{"compound": "CdHgSe4Zn2", "space_group": "I-4", "method": "DFT-LDA", "electron effective mass [m₀]": 0.04}
{"compound": "Ag2GeSTe2", "space_group": "Cmc21", "method": "r²SCAN+SOC", "remark": "doubtful: the gap is so narrow that the bands may be inverted", "electron effective mass [m₀]": 0.10}
{"compound": "Fr3Y2LuS6", "space_group": "C2/m", "method": "HISS", "remark": "doubtful", "electron effective mass [m₀]": 0.42}
{"compound": "BiSbSc2Te6", "space_group": "Pm", "method": "DFT-LDA", "remark": "doubtful", "electron effective mass [m₀]": 0.87}
{"compound": "Ga2LaO6Y", "space_group": "R32", "method": "DFT-LDA", "electron effective mass [m₀]": 0.54}
{"compound": "Ba5CaO6", "space_group": "C2/m", "method": "GGA-PBEsol", "remark": "doubtful", "electron effective mass [m₀]": 0.51}
{"compound": "O5Sr2Y2", "space_group": "C2/m", "method": "r²SCAN", "remark": "doubtful", "electron effective mass [m₀]": 0.74}
{"compound": "MgPb3Se5Sn", "space_group": "Cm", "method": "GGA-PBEsol", "remark": "doubtful: the gap is so narrow that the bands may be inverted", "electron effective mass [m₀]": 0.19}
{"compound": "CdAl4Sb3AsSe", "space_group": "Pm", "method": "GGA-PBEsol", "electron effective mass [m₀]": 0.10}
{"compound": "Cd6Mg4SSe3Te6", "space_group": "C2", "method": "r²SCAN", "electron effective mass [m₀]": 0.17}
{"compound": "S4Se2Sn3", "space_group": "C2/m", "method": "DFT-LDA", "remark": "doubtful", "electron effective mass [m₀]": 0.36}
{"compound": "HgMgP4PbSi", "space_group": "I-4", "method": "GGA-PBEsol", "remark": "doubtful", "electron effective mass [m₀]": 0.09}
{"compound": "Cd6SSe4Te", "space_group": "C2", "method": "DFT-LDA", "remark": "doubtful: the gap is so narrow that the bands may be inverted", "electron effective mass [m₀]": 0.03}
{"compound": "S6SrW2", "space_group": "C2/m", "method": "r²SCAN", "electron effective mass [m₀]": 0.59}
{"compound": "AsBaHMg", "space_group": "P3m1", "method": "r²SCAN+D3(BJ)", "remark": "doubtful", "electron effective mass [m₀]": 0.30}
{"compound": "In2S2Se", "space_group": "R-3m", "system": "sheet, 2 ML", "method": "rVV10", "remark": "doubtful: the cells may differ in a second way, such as a distortion that only some of them made, so their differences needn't come from the stated change", "electron effective mass [m₀]": 0.28}
{"compound": "ordered GaP0.8Sb0.2", "space_group": "Cm", "method": "mBEEF", "remark": "doubtful", "electron effective mass [m₀]": 0.22}
{"compound": "CdGa2HfO6", "space_group": "P-3m1", "method": "GAM", "electron effective mass [m₀]": 0.31}
{"compound": "HHfITe", "space_group": "R3m", "method": "r²SCAN+D3(BJ)", "electron effective mass [m₀]": 0.65}
{"compound": "Cd3HgBeSTe4", "space_group": "Pm", "method": "r²SCAN", "electron effective mass [m₀]": 0.10}
{"compound": "Se2Si", "space_group": "P-4m2", "system": "sheet, 2 ML", "method": "DFT-LDA", "electron effective mass [m₀]": 0.23}
{"compound": "BaFeIO6", "space_group": "P312", "method": "r²SCAN", "remark": "not the ground state", "electron effective mass [m₀]": 1.13}
{"compound": "Au3S3SeTa", "space_group": "R3m", "method": "GGA-PBEsol", "electron effective mass [m₀]": 0.20}
{"compound": "N2OScTa", "space_group": "Ima2", "method": "r²SCAN", "electron effective mass [m₀]": 0.47}
{"compound": "Br6Cs2Ge", "space_group": "Fm-3m", "method": "BLYP+D3(BJ)", "electron effective mass [m₀]": 0.48}
{"compound": "Ca2O8SrV2", "space_group": "C2/m", "method": "GGA-PBEsol", "electron effective mass [m₀]": 1.99}
{"compound": "K2SrCd2O4", "space_group": "C2/m", "method": "OFR2", "electron effective mass [m₀]": 0.43}
{"compound": "Cs3F6Ga", "space_group": "R-3", "method": "optPBE-vdW", "electron effective mass [m₀]": 0.45}
{"compound": "NbRb2Se8TaTl4", "space_group": "P-42m", "method": "HLE16", "remark": "doubtful", "electron effective mass [m₀]": 2.63}
{"compound": "Br5Na3Tl2", "space_group": "C2/m", "method": "mBEEF", "remark": "doubtful", "electron effective mass [m₀]": 0.91}
{"compound": "AsSe2", "space_group": "C2", "system": "sheet, 1 layer", "method": "DFT-LDA", "electron effective mass [m₀]": 0.81}
{"compound": "As5Ga6P", "space_group": "C2", "method": "MS0", "electron effective mass [m₀]": 0.06}